DFT results

Task: estimate the r2SCAN+rVV10 result for Ta14Te7Se19 [R3].
Answer: mean atomic volume 22.6 Å3/atom

Q: What does r2SCAN+rVV10 give for the (010) face of InAlP2 [Pna21, No. 33]?
A: The E_surf is 0.92 J m⁻².

Q: What does r2SCAN give for RbKSi2 [P-42c, No. 112]?
A: The net spin moment is 0.00 μB/atom.

Q: What does r2SCAN give for CsLa8AlTi3Ta8O40 [P-1, No. 2]?
A: The shear modulus is 28 GPa and the E-modulus is 66 GPa.

Task: estimate the r2SCAN+rVV10 result for La2SnO2Cl [P4/nmm, No. 129].
Answer: shear modulus 34 GPa and E-modulus 89 GPa

Q: What does r2SCAN give for Hf7TeO16 [P21, No. 4]?
A: The shear modulus is 93 GPa and the E-modulus is 241 GPa.

Q: What does r2SCAN give for Ca2MgPd13Si2 [I4mm, No. 107]?
A: The volumetric mass density is 8.87 g/cc, the ΔE vs. competing phases is 39 meV per atom, the E_coh per atom is 4.40 eV atom⁻¹ and the electronic density of states at the Fermi level N(E_F) is 0.30 per eV per atom.

Q: What does PBEsol give for ZrGeO4 [I41/a, No. 88]?
A: The theoretical E_gap is 3.92 eV.

Q: What does r2SCAN give for rhombohedral perovskite LaCuO3?
A: The formation enthalpy is -2.27 eV atom⁻¹.

Task: estimate the r2SCAN result for the (1-11) surface of Sr2La2Mg2TaSbO12 [P1].
Answer: E_surf 1.40 J m⁻²

Task: estimate the HSE06 result for LiCu7Mo3O16(ClO4) [P1, No. 1].
Answer: mean atomic volume 13.3 Å3/atom

Q: What does r2SCAN give for a dilute solid solution of copper in TaVB2 [Pmc21, No. 26]?
A: The copper heat of solution is 1.97 eV, the Cu solution enthalpy at saturation is 1.97 eV, the relaxation volume of the Cu solute is 0.4 Å³ and the enthalpy of solution at saturation relative to that from the pure element is 0.00 eV.

Q: What does r2SCAN give for La2LuZr5S11 [Cm, No. 8]?
A: The mean atomic volume is 21.2 Å3/atom.

Task: estimate the r2SCAN result for Na2PtCuAl4Ge2 [P4/nmm, No. 129].
Answer: bulk modulus B_0 55 GPa

Q: What does RPBE give for the (10-11) face of Chevrel-phase Mo3Te4?
A: The energy of oxygen adsorption with the revised Perdew–Burke–Ernzerhof (RPBE) functional is 0.55 eV, the energy of carbon adsorption with the revised Perdew–Burke–Ernzerhof (RPBE) functional is 3.71 eV and the RPBE adsorption energy of C relative to that of O is 3.16 eV.

Q: What does r2SCAN give for the (21-30) face of Nb3Mo2Si3C [P63/mcm, No. 193]?
A: The E_surf is 2.44 J m⁻².

Q: What does HSE06 give for Li2O [P42/mnm, No. 136]?
A: The theoretical E_gap is 5.21 eV.
In the lab, Li2O (Fm-3m) shows a band gap of 8.0 eV (single crystal).

Q: What does r2SCAN give for Mg6Ni3Zn2InSb3Te6 [P3m1]?
A: The net spin moment is 0.00 μB/atom.

Task: estimate the PBEsol result for the (2-1-14) face of NaLiHfZr3N6 [P3112, No. 151].
Answer: E_surf 1.15 J m⁻²

Q: What does a fit to the RPA's screening (on r2SCAN's bands) give for Sr2CaCd2As2Se2 [R-3m, No. 166]?
A: The screening parameter μ is 1.21 Å⁻¹.

Task: estimate the r2SCAN result for PdGeS [Pca21, No. 29].
Answer: bulk modulus B_0 118 GPa

Task: estimate the r2SCAN result for Co5Pt4 [Cmcm].
Answer: bulk modulus B_0 228 GPa

Task: estimate the r2SCAN result for SrZr4N5 [C2/m, No. 12].
Answer: average surface energy γ_avg of the Wulff particle 1.19 J m⁻², relative area of the most exposed facet family in the Wulff construction 61 %, flatness of the equilibrium crystal shape 1.08, degree of elongation of the equilibrium particle shape 1.05, ECS sphericity 0.84 and energy of formation for a particle 5 nanometres in size -1.596 eV atom⁻¹

Q: What does r2SCAN give for LiAsTeO6 [P-31c]?
A: The formation enthalpy is -1.37 eV atom⁻¹.